First-principles data

fragmentation of surface-bound Al(CH3CH(CH2)CH3)3F into Al(CH3CH(CH2)CH3)2F and CH3CH(CH2)CH3 adsorbates on the aluminum-terminated (110) face of Al3Ta by harmonic transition-state theory on RPBE//rev-vdW-DF2 (remark: the barrier may be too low, as DFT didn't follow the whole path) -> log10 of the forward rate constant in s⁻¹ at 200 °C 6.2, log10 of the forward rate constant in s⁻¹ at 300 °C 7.3, log10 of the forward rate constant in s⁻¹ at 400 °C 8.1, base-10 logarithm of the per-site reverse rate constant in s⁻¹ at 300 °C and unit coverages 4.1
zinc blende Ge0.5Si0.5 in #216, substitutional Pt impurity at the Si site (Pt_Si), ordered model, charge q = 0, n_def = 1×10²⁰ cm⁻³ by r2SCAN + T-matrix and Boltzmann transport (remark: this method missed its lab check; rough, as its electronic state depends on the k-points; the real, disordered material conducts heat much less well; rough, as an atom is too loosely held to be harmonic) -> mean defect-induced phonon scattering rate at 0.5 THz 400 ns⁻¹, mean defect-induced phonon scattering rate at 1 THz 35 ns⁻¹, mean defect-induced phonon scattering rate at 1.5 THz 43 ns⁻¹, mean defect-induced phonon scattering rate at 2 THz 260 ns⁻¹, mean defect-induced phonon scattering rate at 3 THz 100 ns⁻¹, mean defect-induced phonon scattering rate at 4 THz 98 ns⁻¹
indium zinc oxide (amorphous, 1 In per 1 Zn), O atom (bonded to 2 In and 2 Zn; 3.52 Å from the defect) at interstitial H (charge -1; as a hydroxyl; nearest metals Zn at 2.5 Å, In at 2.6 Å, In at 2.7 Å, Zn at 2.8 Å and In at 2.8 Å) by r2SCAN (remark: not checked against measurements; a learned potential made the glass; it may ionize in a larger cell; metals trap two of the electrons, and in HSE06 such forms are almost never as stable as charge +1; includes a lasting rearrangement of the glass; without the cell's charged background, about 0.2 eV higher per unit of positive charge; with the core hole its sign may differ) -> initial-state contribution to the O 1s binding energy shift from the average over O atoms in the defect-free film -0.14 eV, initial-state O 1s core-level shift (CLS) from the same atom's binding energy in the pristine structure -0.57 eV
beta-Si3N4, Si on the N site (Si_N), 3-coordinate N site, mean N–Si bond length 1.73 Å, spin-only moments 0 μB (charge +1) and 1 μB (charge 0) by HSE06 (remark: one charge is never the lowest (negative U); such values missed their lab check) -> energy released on relaxing charge state +1 from the equilibrium geometry of charge state 0 to its own 1.33 eV, S (q = +1, from the q = 0 geometry) 22, ħω_eff, charge state q = +1, along the +1/0 configuration coordinate 55 meV, energy released on relaxing charge state 0 from the equilibrium geometry of charge state +1 to its own 1.33 eV, S (q = 0, from the q = +1 geometry) 41, ħω_eff, charge state q = 0, along the +1/0 configuration coordinate 29 meV
Si4O5N2 on a Si(001) substrate, Si dangling bond (backed by three Si, a centre of the Pb family) near the interface, 0.9 Å into the Si from interface 1, total charge +1, reaction: among the atoms of Si-H + H in a bond of the channel, a step that breaks Si-H and Si-H and forms Si-Si and H-H by HSE06 (remark: one path at one site in one model; the H2 is bound to the site; the end differs between HSE06 and r2SCAN; this method missed its lab check) -> energy of reaction (final minus initial state) 0.84 eV
decomposition of adsorbed CH3C(C)NCHCHN to adsorbed CH3CC and adsorbed NCHCHN on Al/Ni-terminated NiAl(110) by rev-vdW-DF2 -> C–N distance in the transition state, breaking bond 1.96 angstrom, rigid-slab imaginary frequency at the first-order saddle point, given as a positive number 366 1/cm, q_Bader(ads) at the TS -3.53 e, zero-point vibrational energy correction to the forward reaction barrier -0.09 eV
a-SiO2 slab with 4.1 surface OH per nm², reaction [C2F3O2]* + Ru(EtCp)2 → EtCp* + [C2F3O2]Ru(EtCp) (Ru(EtCp)2 = bis(ethylcyclopentadienyl)ruthenium) at a full inhibitor layer of CF3COOH (bound by CF3COOH + OH* → C2O2F3* + H2O; 3.4 per nm²), less one molecule per cell,, A = 1.45 nm² per cell by optB88-vdW//r2SCAN+rVV10 (remark: not checked against measurements; one patch of a glass that a learned potential made; the by-product is still bonded; the slab has a lower form) -> reaction energy ΔE_r from isolated reactants to the intermediate before by-product release 1.09 eV
gas-phase reaction CH3N(CH3)CH2CHNCH3 → CH3N(CH3)CH2CHN + CH3 by rev-vdW-DF2//PBE0-D3(BJ) (remark: not checked against measurements) -> reaction enthalpy Δ_rH at T = 298 K 302.0 kJ mol⁻¹
C(CH2CH3)(O)CHCHCHCH ring adsorbed on Ir(211) by optB88-vdW//rev-vdW-DF2 (remark: the same calculation in rev-vdW-DF2 missed its lab check) -> formation energy (gas-phase references: CH4, H2O, H2) 4.83 eV
HfSiO4 in the amorphous state, reaction Hf-O + NH3 → Hf-NH2 + H-O of one molecule with one Hf-O bond, activated complex for one scissile bond (1.93 Å, chosen for a low TS), attacked Hf center bound to 6 O, leaving-group O to 2 Hf at 144° to the scissile bond by r2SCAN+rVV10 (remark: a learned potential made the glass; other bonds change too; the attacked bond doesn't fully break) -> Bader charge on Hf at the site of attack 2.60 e, Bader charge of the leaving oxygen -1.28 e, Bader charge on the N atom of the molecule -1.43 e, partial charge (Bader) on the transferred H 0.58 e
surface reaction Si2H6_ad → SiH3SiH2_ad + H_ad on Si-terminated MoSi2(112) (tetragonal phase) in the presence of 19.4 coadsorbed Mo per nm², in-plane cell area 1.24 nm² by harmonic transition-state theory on RPBE//rev-vdW-DF2 (remark: an adsorbed state may be short-lived; a pose with a barely broken bond is lower; the surface itself rearranges; the layer rearranges into a lower form than its reference; only an estimate, as no saddle converged) -> base-10 logarithm of the per-site reverse rate constant in s⁻¹ at 300 °C and unit coverages 9.5
La_Al substitution in the W(110)/amorphous Al2O3/W(110) sandwich containing 6.2 extra O per nm², in a-Al2O3, 9.5 Å from the outermost atomic plane of the electrode at interface 1, coordinated by 5 O, 8.8×10¹³ cm⁻² by r2SCAN (remark: one site in one model; includes a wider rearrangement of the stack; not checked against measurements) -> formation energy at the electrode's Fermi level (against double hcp La and fcc Al) -0.98 eV